First-principles data

transition-state theory on r²SCAN+rVV10 gives the reaction RuCpEt(CO)2 → RuC9H10O2* (in which the surface's Si-N bond parts; RuCpEt(CO)2 = dicarbonyl(cyclopentadienyl)(ethyl)ruthenium) at a full inhibitor layer of acetic acid (bound by AcOH + NH2* → C2H3O2* + NH3; 4.3 per nm²), less one molecule per cell, on amorphous Si₃N₄, surface groups: 4.3 NH₂/nm² + 4.3 NH/nm² (surface cell area 1.16 nm², p = 10 Pa) (remark: not checked against measurements; its edge-sharing tetrahedra may be unusually reactive; one patch of a glass that a learned potential made; the slab has a lower form; with estimated vibrations) a kB T² d ln k/dT for the reaction from the adsorbed state at 250 °C of 1.44 eV, a lg(A/s⁻¹) for the forward reaction of the adsorbed reactant, T = 250 °C of 11.1, a log10 of the rate constant from the adsorbed state in s⁻¹ at 250 °C of -2.8, a log10 kr (reverse reaction, kr in s⁻¹) at 250 °C of -1.2 and a log10(r_fwd / s⁻¹) per site at 250 °C, reverse reaction neglected of -9.4.
transition-state theory on optB88-vdW//r²SCAN+rVV10 gives the reaction O-H* + RuCp2 → O-Ru(C5H5)* + CpH (RuCp2 = bis(cyclopentadienyl)ruthenium) on a-SiO₂ with a surface OH coverage of 4.1 per nm² (surface cell area 1.45 nm², p = 10 Pa) (remark: r2SCAN+rVV10 missed its lab check on sticking probabilities; one patch of a glass that a learned potential made; the adsorbed and transition states count from slightly different forms of the surface; the reference surface relaxed to a lower form; the slab has a lower form) a kB T² d ln k/dT for the reaction from the adsorbed state at 250 °C of 1.34 eV and a log10 of the rate constant from the adsorbed state in s⁻¹ at 250 °C of -1.0.